Simulation summary

Calculations on TaWO4 (Cmmm) with PBEsol (remark: doubtful: it includes the strain energy of another functional's geometry) yield an enthalpy of formation of -2.3 eV atom⁻¹.

Calculations on TlS (I4/mcm) with PBE yield an enthalpy of formation of -0.1 eV atom⁻¹.

With r2SCAN, we obtain for ordered TiS1.25Te0.25Se0.5 (Cm) an enthalpy of formation of -1.4 eV atom⁻¹.

With PET-OMAD-S+D3(BJ) (machine-learned potential), we obtain for ordered Cd0.2Hg0.4Zn0.4Te (Imm2) an enthalpy of formation of -0.2 eV atom⁻¹.

With LDA, we obtain for Ta2VMoS8 (Pmm2) an enthalpy of formation of -1.2 eV atom⁻¹.

In experiments on CuSe (P63/mmc), the formation enthalpy is -39.5 kJ/mol (α, 298.15 K, direct synthesis calorimetry). With revTPSS, we obtain for hexagonal CuSe an enthalpy of formation of 0.0 eV atom⁻¹.

Calculations on CdMnTe2 (R-3m) with MACE-MPA-0 (machine-learned potential) yield an enthalpy of formation of -0.2 eV atom⁻¹.

Calculations on HfTiSi (F-43m) with PET-OMat-S (machine-learned potential) yield an enthalpy of formation of 0.5 eV atom⁻¹.